Simulation summary

1. MgSnGe2O4 in I4mm: r2SCAN+rVV10 (remark: doubtful: the cell and its end members may not have kept one structure) energy of mixing from MgSn3O4 and MgGe3O4 in the I4mm structure 15.93 meV/atom